Simulation summary

compound  symmetry  method  near-Fermi-level density of states (DOS, window half-width ≈ 0.4 eV) [states/eV per atom]
tetragonal Ga4AuCuLa6  No. 139  rVV10  0.886